First-principles data

| Formula | System | Functional | Remark | Free-surface segregation energy from a substitutional site in bulk Mo (negative if bound) (solute at its most stable site on either fracture surface) [eV] |
|---|---|---|---|---|
| S at the Σ5 (001) twist grain boundary in bcc Mo | one solute atom per 0.99 nm² | r2SCAN meta-GGA | not checked against measurements | -5.01 |